Computed values

| formula | space group | system | theory | result |
|---|---|---|---|---|
| ScZn2Ga | No. 143 | ISPIN = 1 | r2SCAN | theoretical density 6.02 g cm⁻³; cohesive energy 2.88 eV atom⁻¹; D(EF) 0.264 per eV per atom |
| Al2ZrO5 | P-1 | - | r2SCAN | incompressibility 172 GPa |
| GeSb2Se6 | P1 | - | r²SCAN+rVV10 | calculated min. direct gap 0.87 eV |
| BNO4 | No. 9 | - | r²SCAN+rVV10 | heat of formation -1.16 eV atom⁻¹ |